Simulation summary

With r²SCAN, we obtain for Ge (Fd-3m) with As on 1.56% of the Ge sites (6.8×10²⁰ cm⁻³) (periodic array of neutral dopants, at the undoped r2SCAN lattice, no spin-orbit coupling, conduction band edge taken at L) (remark: not checked against measurements) a number of free electrons per dopant of 1.